First-principles data

| formula | case | functional | remark | ETS − EIS, with the adsorbed state as initial state (IS) [eV] | energy of the transition state with respect to the separated reactants [eV] |
|---|---|---|---|---|---|
| a-SiO2 (4.1 OH/nm²) | reaction O-H* + RuO4 → O-RuO3(OH)*, supercell area of 1.45 nm² | rev-vdW-DF2//r2SCAN+rVV10 | r2SCAN+rVV10 missed its lab check on barriers; one patch of a glass that a learned potential made; the slab has a lower form | 1.20 | 0.71 |